{"compound": "AgInS2", "space_group": "P41212", "method": "r2SCAN", "density [g cm⁻³]": 4.61, "decomposition energy ΔEd (compound minus competing phases) [meV/atom]": 45, "crystal binding energy relative to isolated atoms [eV atom⁻¹]": 3.33, "measured": "AgInS2 (chalcopyrite, I-42d): density = 4.97 g/cm³"}